Simulation summary

The (110) surface of MgHfRhIr (F-43m) (ending in MgHfRhIr over MgHfRhIr) was studied in r²SCAN, where its outward displacement of the outermost Mg atoms relative to the slab centre equals 0.32 Å, its outward displacement of the outermost Hf atoms relative to the slab centre equals -0.07 Å, its outward displacement of the outermost Rh atoms relative to the slab centre equals -0.11 Å and its outward displacement of the outermost Ir atoms relative to the slab centre equals -0.11 Å. Within r2SCAN with HSE06 band edges, a sulfur antisite on the gallium site (S_Ga) in GaAg₂BS₄ (I4̄) is found to have a zero-phonon line for electron capture in charge state 0 of 1.80 eV, a relaxation energy for electron capture in charge state 0 of 0.23 eV, an avg. phonon energy (e⁻ capture at q = 0) of 36 meV, a classical activation energy for non-radiative electron capture by a centre of charge 0 of 2.65 eV, a PL band maximum ħω_max for radiative capture of a CBM electron in charge state 0 of 1.57 eV and a FWHM at room temperature of the luminescence from electron capture by a centre of charge 0 of 0.28 eV. Within r²SCAN, the TaZrSb(110) surface (I4/mmm) (ZrSb-terminated, with Ta beneath) is found to have an E_vac − EF of 3.89 eV. Within DD-RSH-CAM, S vacancy in ZnP2S6 (C2/c) (site 8f at 0.13 0.29 0.1) (remark: further charges may be stable) is found to have a (2+/0) charge transition level above the VBM of 1.25 eV and a (2+/0) charge transition level below the CBM of 2.35 eV. Within HSE, the (010) surface of CaInAlS4 (Cmcm) (ending in 2 S over InAl, from the bulk band edges) is found to have an electron affinity (EA) of 4.94 eV. Within r2SCAN with HSE06 band edges, barium-site potassium (K_Ba) in Zn₂SrBaO₂Se₂ (P3m1) (remark: further charges may be stable) is found to have a FWHM at room temperature of the luminescence from electron capture by a centre of charge 0 of 0.45 eV. Within HSE, a vacant sulfur site (Va_S) in Sb₈Se₉S₃ (P1̄) (2i site at (0.18, 0.94, 0.12)) (remark: further charges may be stable) is found to have a (2+/0) charge transition level above the VBM of 1.01 eV, a (2+/0) charge transition level below the CBM of 0.47 eV, a (0/2−) charge transition level above the VBM of 1.12 eV and a (0/2−) charge transition level below the CBM of 0.37 eV. the CdAg₂GeS₄(101) surface (I4̄2m) (terminated by a half-occupied layer of Cd, with S beneath) was studied in r²SCAN, where its outward displacement of the outermost Cd atoms relative to the slab centre equals -1.29 Å.